Formula  Symmetry  expt.  Theory  Remark  Formation energy from the elements [eV per atom]
Sc₄Ag₄AlGa₃  Imm2  -  HSE  -  -0.46
Ti₄AlSiN₂  P6̄m2  -  HSE  doubtful: it includes the strain energy of another functional's geometry  -1.28
Sn₂TeSe₂S₄  C2  -  LDA  -  -0.28
Y₂PdCdAl₄  Amm2  -  AM05  doubtful: it includes the strain energy of another functional's geometry  -0.54
Mg₄SiGeO₈  P3m1  -  LDA  doubtful: it includes the strain energy of another functional's geometry  -2.90
Zr₅Hg  P4/mmm  -  LDA  -  -0.13
ZrRu₂Ge  P4/mmm  -  LDA  -  -0.57
CaN₂Cl₂  C2/m  -  vdW-DF-cx  -  -1.64
BaGa₂Sb  P4mm  -  GGA-PBEsol  -  -0.46
ordered AgBr₀.₇₅I₀.₂₅  Pm3̄m  -  LDA  -  -0.43
Ag2PbSe2O8  R-3m  -  MACE-MPA-0 (machine-learned potential)  -  -0.78
HgMg₃STe₃  P3m1  -  r²SCAN  -  -0.94
TaWMo2  Cmmm  -  r²SCAN  -  -0.07
HgZn5S4Te2  R3  -  r²SCAN  -  -0.70
Sn₄PbGeSi₂  I4̄  -  PET-OMat-S (machine-learned potential)  -  0.15
CaLa₂TiO₆  C2/m  -  MACE-MPA-0+D3(BJ) (machine-learned potential)  -  -3.52
Y₃AlO  Pm3̄m  -  MS2  doubtful: it includes the strain energy of another functional's geometry  -1.43
ordered Mg₀.₇₅Zn₀.₂₅Au  P4/mmm  -  GGA-PBEsol  -  -0.51
Ag₂HgSnS₂Se₂  C2  -  MACE-MPA-0 (machine-learned potential)  -  -0.24
BaAu₃B₂  P6/mmm  -  r2SCAN+SOC  -  0.15
BaMoO₄  I4₁/amd  BaMoO4 (I41/a): formation enthalpy -370 kcal/mol (298 K)  GGA-PBEsol  -  -2.58
Al₄Pt₂GaGe  P6̄m2  -  r2SCAN+SOC  -  -0.32
PtZn₂Cu₄  I4/mmm  -  HSE  -  -0.21
ZrVCo  Imma  -  WC  doubtful: it includes the strain energy of another functional's geometry  -0.25